Formula; System; Method; Remark; Core-level O 1s binding energy (from the vacuum level of the adsorbate-free surface, calibrated to one measured line) [eV]; Core-level O 1s binding-energy shift (relative to the substrate's own line) [eV]
(101) surface of α-cristobalite SiO2 with a single-silanol density of 4.9 nm⁻²; "O atom (in a molecule with no bond to the surface; bonded to C; accepting 2 H bonds from O) of intact adsorbed hexafluoroacetylacetone (enol), θ = 0.61 nm⁻²"; HSE06 ΔSCF on r2SCAN+rVV10 geometries; its lab check passed, but had no case like this; 538.93; 0.98